First-principles data

When the reaction O-InMe2* + H2Se → O-InMe(SeH)* + CH4 (co-reactant's ligand exchange; following O-H* + InMe3 → O-InMe2* + CH4; the grafted In is bonded to one O and one OH of the surface) on α-cristobalite SiO2(101) with a single-silanol density of 4.9 nm⁻² (cell area 1.63 nm²) is calculated with r2SCAN+rVV10, the In-Se distance at the transition state (a bond that the reaction forms) is 2.73 Å, the H-O distance at the transition state (a bond that the reaction forms) is 1.05 Å, the H-C distance at the transition state (a bond that the reaction forms) is 1.57 Å, the Se-H distance at the transition state (a bond that the reaction breaks) is 2.07 Å, the O-H distance at the transition state (a bond that the reaction breaks) is 1.11 Å and the In-C distance at the transition state (a bond that the reaction breaks) is 2.30 Å.